Simulation summary

| compound | space group | case | measured | theory | remark | result |
|---|---|---|---|---|---|---|
| orthorhombic NbTaW2Si2 | #42 | - | - | PBEsol | - | volume 15.0 Å³ per atom |
| monoclinic K6Hg3O | #12 | - | - | PBEsol | without LO-TO splitting | highest phonon wavenumber at q = 0 (without LO–TO splitting) 276 cm-1 |
| hexagonal NbPdAl | #194 | in the NbPdGa lattice | - | r2SCAN | - | ρ(300 K) 49.5 micro-ohm cm |
| orthorhombic Pd4Al3 | #71 | - | - | PET-OMat-S (machine-learned potential) | - | formation enthalpy -0.72 eV/atom |
| SrGa4S7 | C2/c | - | - | r2SCAN+D4 | doubtful | orientationally averaged effective hole mass (harmonic average) 1.200 mₑ |
| rhombohedral Sb4S3SeTe2 | #160 | - | - | r2SCAN+D3(BJ) | - | volume 27.3 Å³ per atom |
| rhombohedral CdSnAsSb | #160 | - | - | PBEsol+D3(BJ) | - | density of states within about 0.2 eV of the Fermi energy 0.073 states/eV per atom |
| L12 TiPd3 | #221 | uniaxially strained by +1.5% along [111] | - | CHGNet 0.3.0 (machine-learned potential) | without LO-TO splitting | highest phonon wavenumber at q = 0 (without LO–TO splitting) 157 cm-1 |
| monoclinic Cu2NiSiO4 | #10 | uniaxially strained by -1.6% along [001] | - | HSE06 | - | calculated band-gap energy 3.12 eV |
| orthorhombic AlB2PAs2 | #44 | uniaxially strained by +1.2% along [010] | - | PBEsol | - | calculated band-gap energy 0.51 eV |
| tetragonal HfNbSn | #139 | - | - | PET-MAD-S 1.6 (machine-learned potential) | - | volume 20.9 Å³ per atom |
| tetragonal Cs3KSe2 | #115 | - | - | PET-OMAD-S (machine-learned potential) | - | bulk modulus B 15 GPa |
| cubic YNbO4 | #216 | - | YNbO4 (C2/c): density 5.52 g/cm³ | r2SCAN | - | mass density 2.118 g/cm^3; mean nearest-neighbor separation 1.891 angstrom; a-axis lattice constant 9.169 angstrom; mean distance d_avg of the 4 nearest atoms from the Y site 2.127 angstrom |
| monoclinic AlGa3SnAs2Se | #8 | - | - | HSE06 | - | calculated band-gap energy 1.09 eV |
| NaCN | Pnma | - | - | r2SCAN | - | volume 26.3 Å³ per atom |
| trigonal In2Ga2PSb3 | #156 | uniaxially strained by +1.6% along [0001] | - | r2SCAN | - | volume 30.1 Å³ per atom |
| trigonal Ra2ZnF6 | #164 | - | - | PBEsol | without LO-TO splitting | highest phonon wavenumber at q = 0 (without LO–TO splitting) 428 cm-1 |
| orthorhombic GeSiO4 | #65 | (010) plane strained biaxially by +1.6%, remaining dimensions unchanged | - | rigid-ion Morse (force field) | - | strain energy per atom 10.52 meV/atom; average in-plane stress (σxx + σyy)/2 (tensile > 0) 11.42 GPa |
| monoclinic Sr2ZrTiO6 | #12 | under biaxial strain of +0.8% in the (001) plane | - | PBEsol | - | calculated direct band gap 2.684 eV |
| monoclinic NaAgAl2S2Te2 | #5 | - | - | r2SCAN | - | volume 26.3 Å³ per atom |
| tetragonal Y2ZrAs3 | #139 | - | - | MACE-MPA-0 (machine-learned potential) | - | bulk modulus B 88 GPa |
| rhombohedral AlPtS2 | #166 | - | - | AM05 | - | density of states within about 0.2 eV of the Fermi energy 0.471 states/eV per atom; ⟨vF⟩ 4.395 10⁵ m/s |
| monoclinic Sn2PbSi | #5 | - | - | PBEsol | without LO-TO splitting | highest phonon wavenumber at q = 0 (without LO–TO splitting) 398 cm-1 |
| HfSn3S5Se3 | R3m | - | - | r2SCAN | - | effective mass of electrons 0.40 mₑ |